Computed values

Crystal & Case & Functional & Remark & Wave number (harmonic) [cm^-1] \\
\hline
α-cristobalite SiO2(101) with 4.9 single silanols per nm² & band of the bend of OH bonded to Hf and Si (one mode per cell) at the reacting site after the step O-HfCl(OH)2* + H2O → O-Hf(OH)3* + HCl (earlier: HfCl4 binds at O-H and loses Cl as HCl, then H2O replaces the grafted group's Cl with OH, releasing HCl (twice)), 1.6 nm² cell & rev-vdW-DF2 & such values missed their lab check in r2SCAN+rVV10; the product may have lower forms & 976 \\